Calculated properties

According to DFT-r2SCAN, technetium at the silicon position in low quartz (silica) (total spin moment of 3 μB in the 0 charge state and 4 μB in the -1 charge state) (remark: from an extrapolated curve; such barriers missed their lab check, and real ones can be far lower) has a classical capture barrier from the configuration-coordinate curves (hole capture at charge -1) of 1.52 eV.

At the DFT-r2SCAN level, an O atom (bonded to 1 In, 1 Ga and 2 Zn; 3.69 Å from the defect) at an O vacancy holding two H (charge +2; as one H on metal and a hydroxyl; the missing O was bonded to 4 In; nearest metals In at 2.2 Å, In at 2.2 Å, In at 2.5 Å, Zn at 3.0 Å and In at 3.1 Å) in amorphous InGaZnO_x (In/Ga/Zn molar ratio 2/1/3) (remark: not checked against measurements; a learned potential made the glass; includes a lasting rearrangement of the glass; without the cell's charged background, about 0.2 eV higher per unit of positive charge; with the core hole its sign may differ) shows an initial-state O 1s binding-energy shift (relative to its element's mean in the defect-free film) of 0.02 eV and an initial-state O 1s binding-energy shift (relative to the same atom without the defect) of -0.02 eV.

At the ωB97M-V//ωB97X-D3(BJ) level, the gas-phase dissociative ionization e⁻ + VCp(OH) → V(OH)⁺ + Cp + 2 e⁻ (remark: not checked against measurements; unsure, as CCSD(T) disagrees) shows a thermochemical threshold energy at 0 K of 11.31 eV.

At the HSE06 + one-dimensional multiphonon theory level, interstitial boron in cubic carbon (space group No. 227) (N↑ − N↓ equivalent to 0 μB at q = +1 and 1 μB at q = 0, higher-lying local minimum at q = +1) (remark: other routes probably dominate; such values missed their lab check badly, and real capture can be far faster) shows a direct multiphonon capture cross-section at 300 K (hole capture at charge 0) of 9.8e-21 cm², a direct multiphonon capture cross-section at 150 K (hole capture at charge 0) of 7.7e-21 cm², a direct multiphonon capture cross-section at 450 K (hole capture at charge 0) of 2.1e-20 cm², a direct multiphonon capture coefficient at 300 K (hole capture at charge 0) of 1.5e-13 cm³/s and an activation energy of the capture cross-section near 300 K (hole capture at charge 0) of 0.03 eV.

According to optB86b-vdW, a parallel bilayer of boron phosphide midway between Ab Bc and Ab Ca stacking (sites lettered from the bottom, anions in capitals) (remark: not checked against measurements) has an energy relative to Ab Bc stacking of 10.70 meV per unit cell and an interlayer spacing between the facing atomic planes of 3.696 Å.

At the DFT-r2SCAN level, aluminum at the molybdenum position in cubic trimolybdenum silicide (space group No. 223) shows a Bader charge of Al of 2.01 e, a magnetic moment of Al of 0 μB, a relaxation volume of -0.1 Å³, a shortest Al-Mo distance of 2.45 Å and a shortest Al-Si distance of 2.71 Å.

At the r2SCAN+rVV10 level, the reaction Ge-H* + MgCp2 → Ge-C5H5* + MgH(C5H5) (ligand's swap with surface hydrogen) on H-saturated Ge(100)-(2×1) dimer surface, one H per dimer atom (in-plane supercell area 1.28 nm²) shows a zero-point correction to the adsorption energy before reaction of 0.00 eV and a zero-point correction to the reaction energy (from the separated reactants to the separated products) of -0.06 eV.

According to DFT (LDA), perovskite-phase SrZrO3 with 1 aluminum and 1 tantalum co-substituted for zirconium in every 8 formula units (lowest-energy ordering found, stress-free, P-1 symmetry, pseudocubic a ≤ b ≤ c, single-domain clamped crystal at 0 K) (remark: the same calculation in r2SCAN+rVV10 missed its lab check) has a mean static permittivity of 46.3, a static permittivity along a of 42.6, a static permittivity along b of 47.8 and a static permittivity along c of 48.6.

At the DFT-r2SCAN level, nitrogen at the oxygen position in o-hafnium oxide (space group No. 29) (O sublattice position coordinated by 4 Hf atoms, mean separation 2.18 Å, total spin magnetization 0 μB (charge state +5), 1 μB (charge state +4), metastable state of the +5 defect) (remark: it has rearranged away from the named sites; one charge is never the lowest (negative U); an unsure charge correction; one charge would lose its carrier to a band; a lower structure may be missing; such energies were too low in their lab check) shows a vertical emission energy if radiative (electron capture at charge +5) of 4.25 eV and a vertical photoionization energy (hole release from charge +5) of 0.69 eV.

According to RPBE//rev-vdW-DF2, the reaction Ti(N(CH3)2)2Cl2* → Ti(N(CH3)2)Cl2* + N(CH3)2* on Al-terminated Al3Ti(110) precovered with 5.0 C2H5 per nm² (slab cell with a surface area of 1.4 nm²) (remark: the barrier may be too high, as the path starts above the reactants' lowest state; the saddle has no imaginary mode on a rigid slab; the program warned about an electronic state; the layer rearranges into a higher form than its reference, and a lower one may exist) has an energy of the transition state relative to the gas-phase reactant of 4.29 eV.

According to DFT-r2SCAN, an arsenic–nitrogen defect pair (As_{Si}–N_{C}) in 4H-silicon carbide (ground-state structure at each charge state q) (remark: not checked against measurements) has a transition level above valence band (+1/0) of 1.41 eV, a pressure coefficient of the transition level's height above the valence band (+1/0) of 14 meV/GPa and a pressure coefficient of the transition level's depth below the conduction band (+1/0) of -12 meV/GPa.

At the DFT-HSE06 level, potassium at the aluminum position in monoclinic ordered Sc0.125Al0.875N (space group No. 8) (ordered alloy, Wyckoff position 2a, coordinated by 4 N at an average distance of 1.91 Å) (remark: a lower state may be missing; a further charge may be stable) shows a lowest stable charge of -2 e.

At the LAK on r2SCAN geometries level, an O atom (bonded to 2 In and 1 Ga; 3.33 Å from the defect) at an O vacancy with one H 2.8 Å away (charge -1; as H on metal; the missing O was bonded to 1 In, 1 Ga and 2 Zn; the metals nearest to the vacant site are Ga at 1.5 Å, In at 1.8 Å, Zn at 2.7 Å, Zn at 2.9 Å and Zn at 3.0 Å) in amorphous In-Ga-Zn oxide (In:Ga:Zn = 3:1:2) (remark: such values missed their lab check; a learned potential made the glass; it may ionize in a larger cell; metals trap two of the electrons, and in HSE06 such forms are almost never as stable as charge +1) shows a quadrupole coupling C_Q of ¹⁷O of 4.50 MHz.

At the DFT-r2SCAN level, an H atom (of a hydroxyl; nearest O at 0.974 and 2.05 Å; its O has Zn at 1.96 Å (which has 4 O), Ga at 2.11 Å (5 O), Zn at 2.27 Å (5 O)) at interstitial H (charge -1; as a hydroxyl; nearest metals Zn at 2.4 Å, Zn at 2.5 Å, Ga at 2.6 Å, Ga at 2.8 Å and Zn at 3.0 Å) in amorphous Ga-Zn-O with Ga:Zn = 1:1 (remark: such values missed their lab check, which had only other elements; a learned potential made the glass; metals trap two of the electrons; includes a lasting rearrangement of the glass) shows a quadrupole coupling C_Q of ²H of 0.269 MHz and a field-gradient asymmetry η of 0.02.

According to PBE0-D3(BJ)//ωB97X-D3(BJ), the ligand redistribution SnH(CH3)3(g) + AlH3(g) → SnH2(CH3)2(g) + AlH2(CH3)(g) (remark: not checked against measurements) has an activation enthalpy at 298 K (from separated reactants, singlet path) of 11.3 kJ/mol.

According to RPBE//rev-vdW-DF2, the reaction Ru(acac)2(CO)2* → Ru(acac)(CO)2* + acac* on Ru(10-15) precovered with 4.1 CH3 per nm² (1.69 nm² cell, acac: acetylacetonate) (remark: DFT didn't follow the whole path; the reactant is unbound in this method, so this means little) has an activation barrier from the adsorbed reactant of 1.24 eV.

At the DFT-HSE06 level, a C atom (bonded to 1 C at 1.73 Å and 3 Si at 1.90 to 2.00 Å; bonded to the added C; 1.2 Å into the 4H-SiC from the interface) at C on Si's site (charge 0; 2.0 Å into the 4H-SiC from the interface) in a stack of SiO2 on 4H-SiC(1-100) (remark: one small model of the interface) shows an intrinsic-atomic-orbital (IAO) charge of C (ground state) of -0.83 e.

At the transition-state theory on r2SCAN+rVV10 level, the reaction Si-C + CH3OH → Si-OCH3 + H-C of one molecule with one Si-C bond in hydrogenated amorphous silicon carbide (SiC:H) with 42% H (modelled as Si40C44H60) (at one 1.86 Å bond picked as typical, with the attacked Si bonded to 1 H and 3 C, and the leaving C to 4 Si at angles of 95°, 104° and 109° to the bond) (remark: not checked against measurements; the glass is a bond-switching model; may be several orders of magnitude too high; no tunnelling or back reaction) shows a log10 of the rate constant in s⁻¹ (once the molecule is beside the bond, 25 °C) of -24.9 and a log10 of the rate per bond in s⁻¹ (in equilibrium with the gas at 1 bar, 25 °C) of -43.2.

At the DFT-r2SCAN level, interstitial F near the interface of SiO2 on Si(001) (model 2) (1.3 Å into the Si from interface 1, bonded to 2 Si at charge +1, bonded to 1 Si at charge -1, Fermi level at the VBM of Si, against F2 molecules) (remark: one site in one model; not checked against measurements) shows a formation energy (charge +1) of -3.79 eV.

At the rev-vdW-DF2 level, Mg/H/Si(100)-(2×1) (single Mg adatom, one H per dimer atom) (no reaction with the surface) (remark: the same calculation in r2SCAN+rVV10 missed its lab check; the intact adatom is only metastable) shows a binding energy against the free atom (positive if bound) of 0.24 eV.

According to r2SCAN+rVV10, the reaction O-AlEt2* + H2O → O-AlEt(OH)* + C2H6 (co-reactant's ligand exchange; following O-H* + AlEt3 → O-AlEt2* + C2H6; the grafted Al is bonded to one O and one OH of the surface) on hydroxylated hexagonal La2O3(0001) surface with 10.0 OH/nm² (in-plane supercell area 1.20 nm²) (remark: this method missed its lab check on barriers; a higher saddle may lie on the way; the barrier may be largely the molecule's release from another site; the saddle covers only a later part of the step) has an activation barrier (from the adsorbed state) of 1.09 eV and a transition-state energy (relative to the separated reactants) of 0.28 eV.

At the DFT-r2SCAN level, an In atom (bonded to 6 O at 2.12 to 2.28 Å) in amorphous In-Zn-O with In:Zn = 5:1 (quenched structure 7, no defects) (remark: such values missed their lab check, which had only other elements; a learned potential made the glass) shows a quadrupole coupling C_Q of ¹¹⁵In of -147 MHz and a field-gradient asymmetry η of 0.14.

At the HSE06 on r2SCAN geometries level, an O atom (bonded to 1 In, 1 Ga and 1 Zn at 1.83 to 2.14 Å) in amorphous InGaZnO_x (In/Ga/Zn molar ratio 1/3/2) (quenched structure 6, no defects) (remark: such values missed their lab check; a learned potential made the glass) shows a quadrupole coupling C_Q of ¹⁷O of 5.02 MHz.

According to DFT-r2SCAN, an O atom (bonded to 3 In and 1 Ga; 2.96 Å from the defect) at an O vacancy (charge +2; the missing O was bonded to 2 In and 2 Ga; nearest metals Ga at 2.4 Å, In at 2.5 Å, Ga at 2.6 Å, In at 2.9 Å and In at 3.6 Å) in amorphous InGaZnO_x (In/Ga/Zn molar ratio 2/3/1) (remark: such values missed their lab check; a learned potential made the glass) has a quadrupole coupling C_Q of ¹⁷O of 3.33 MHz and a field-gradient asymmetry η of 0.52.

At the DFT-HSE06 level, a boron–germanium defect pair (B_{Si}–Ge_{Si}) in β-silicon nitride (charge 0, spin 1/2, about Cs symmetry, nucleus: Si with 4 N at 1.72 to 1.74 Å, 3.5 Å from the atom with the most spin, mean of 2 alike) (remark: the isotropic part lacks core polarization) shows an isotropic ²⁹Si hyperfine coupling a of 3.84 MHz and an axial ²⁹Si hyperfine coupling b (A∥ = a + 2b) of -0.41 MHz.

At the rev-vdW-DF2 level, (CH3)2NNH2 on EtCp-precovered Ir(111) (1.9 EtCp/nm²) (slab cell with a surface area of 1.61 nm²) (remark: this method missed its lab check on clean surfaces) shows an adsorption energy (negative if bound) of -1.23 eV.

At the ωB97M-V//ωB97X-D3(BJ) level, the gas-phase dissociative electron attachment e⁻ + Sc(allyl)3 → Sc(allyl)2⁻ + allyl (remark: not checked against measurements; a ground state's spin is unsure) shows a thermochemical threshold energy at 0 K of 2.57 eV.

At the HSE06 on r2SCAN geometries level, an O atom (of a hydroxyl; neighbours In at 2.14 Å (which has 5 O), In at 2.28 Å (5 O), In at 2.34 Å (6 O); H at 1.027 Å; 1.03 Å from the defect) at interstitial H (charge +1; as a hydroxyl; nearest metals In at 2.6 Å, In at 2.7 Å, In at 2.7 Å, In at 2.9 Å and In at 2.9 Å) in amorphous In2O3 (remark: such values missed their lab check; a learned potential made the glass) shows a quadrupole coupling C_Q of ¹⁷O of -3.29 MHz and a field-gradient asymmetry η of 0.60.

At the rev-vdW-DF2 level, the AlH2I* → AlHI* + H* step on a η2-CuAl(001) slab with Al/Cu termination, Miller indices referred to axes b < c < a (remark: a lower path, on which other bonds change too, may exist; the barrier may be too low, as DFT didn't follow the whole path) shows a Al-H distance in the transition state (breaking bond) of 2.66 Å, a magnitude of the transition state's imaginary frequency (rigid slab) of 166 cm-1, a net Bader charge on the adsorbate in the transition state of -0.95 e and a zero-point correction to the forward barrier of -0.08 eV.

At the DFT-r2SCAN level, an O atom (bonded to 3 In and 1 Zn; 3.77 Å from the defect) at interstitial H (charge +1; as a hydroxyl; nearest metals Ga at 2.5 Å, Zn at 2.6 Å, Ga at 2.7 Å, In at 2.7 Å and In at 2.8 Å) in amorphous In-Ga-Zn oxide (In:Ga:Zn = 1:1:2) (remark: not checked against measurements; a learned potential made the glass; includes a lasting rearrangement of the glass; without the cell's charged background, about 0.2 eV higher per unit of positive charge; with the core hole its sign may differ) shows an initial-state O 1s binding-energy shift (relative to its element's mean in the defect-free film) of -0.03 eV and an initial-state O 1s binding-energy shift (relative to the same atom without the defect) of 0.21 eV.

At the rev-vdW-DF2 level, an ordered monolayer of the carboxylic acid C3H6O2 (R-COOH → RCOO* + H*, R = ethyl, H* on a surface anion) on bare rutile SnO2(110) (surface density 2.33 molecules per nm², 1 in each cell) (remark: sensitive to the slab's thickness) shows a mean number of bonds to the surface of 2 per molecule and a mean bond length from the molecule's O to the surface's Sn of 2.18 Å.

At the PBE0-D3(BJ)//ωB97X-D3(BJ) level, the gas-phase oxidative addition Ir(EtCp)(CO) + HCl → IrH(EtCp)Cl(CO) (remark: the same calculation in ωB97M-V missed its lab check on activation energies; strong spin-orbit coupling is left out) shows an activation enthalpy at 298 K (from separated reactants, triplet path) of 2.5 kJ/mol.